C substituting for O near the a-HfO2/a-In2O3 interface (depth in a-In2O3 = 2.3 Å, relative to interface 1) was studied in DFT (r2SCAN) (remark: one site in one model; one charge is only metastable; includes a wider rearrangement of the stack; an unsure charge correction; the same calculation in HSE06 missed its lab check), where its +6/+4 trap level above the valence band edge of amorphous In2O3 equals 2.70 eV.